Calculated properties

| Formula | System | Theory | Remark | Reaction energy with the products still adsorbed, referenced to the separated reactants [eV] |
|---|---|---|---|---|
| a-Ta$_{2}$O$_{5}$ slab with 4.7 surface OH per nm² | reaction aniline → NHPh* + H* (by N-H scission), supercell area of 1.27 nm² | HSE06-D3(BJ)//r2SCAN+rVV10 | not checked against measurements; one patch of a glass that a learned potential made; the slab has a lower form | -0.58 |